Formula, Space group, Theory, Result
CaB5O8(OH)·H2O, P21/c, r²SCAN+rVV10, formation energy per atom -2.4 eV per atom
Ag2SSe2Sn, Cmc21, r²SCAN+rVV10, number of electrons in occupied 4d states per Ag atom 9.8; barycentre of the filled part of the Ag 4d band referenced to the valence band edge E_v -3.37 eV; number of electrons in occupied 5s states per Sn atom 1.3; barycentre of the filled part of the Sn 5s band referenced to the valence band edge E_v -8.66 eV; number of electrons in occupied 5p states per Sn atom 2.0; number of electrons in occupied 4p states per Se atom 4.7
Cl2F3HRb6, C2/m, r²SCAN+rVV10, number of electrons in occupied 2p states per F atom 5.8; barycentre of the filled part of the F 2p band referenced to the valence band edge E_v -3.14 eV
Au2Pd4Ti, C2/m, r2SCAN meta-GGA, K_0 177 GPa
CrGeS3, P21/m, r²SCAN+rVV10, V/N 19 Å3/atom
AuBaBi2Pd, P21/m, r²SCAN+rVV10, ratio of absorption cross-section to particle volume for a small sphere suspended in water at wavelengths of 400 to 700 nm 20 μm²/μm³; ratio of absorption cross-section to particle volume for a small sphere suspended in water at wavelengths of 700 to 1350 nm 8.4 μm²/μm³
O12P4W, C2/c, r²SCAN+U, elastic modulus c46 0.3 GPa
Bi3Pt3O11, Pn-3, r2SCAN meta-GGA, N(E_F) with SOC 0.32 per eV per atom